Computed values

hexagonal NbN (P-6m2, No. 187), Sn solute, rich limits set by the pure elements or spontaneous vacancies, ignoring other compounds; optB86b-vdW on r2SCAN geometries (remark: the same calculation in r2SCAN missed its lab check); equilibrium Ea for Nb-vacancy-assisted diffusion from the ground-state site, Nb-rich 6.55 eV; equilibrium activation energy for diffusion by the Nb vacancy mechanism, relative to its most stable site (N-rich limit) 3.88 eV